Calculated properties

| formula | space group | method | result |
|---|---|---|---|
| Ni3GeO5 | P-31m | r²SCAN+U | mass per unit volume 4.81 g cm⁻³; energy above the convex hull of competing phases 197 meV per atom |
| ordered InSb0.125As0.875 | F-43m | r²SCAN+rVV10 | mass per unit volume 5.62 g cm⁻³; energy above the convex hull of competing phases 12 meV per atom; cohesive energy 3.17 eV per atom; total density of states (TDOS) at EF 0.00 per eV per atom |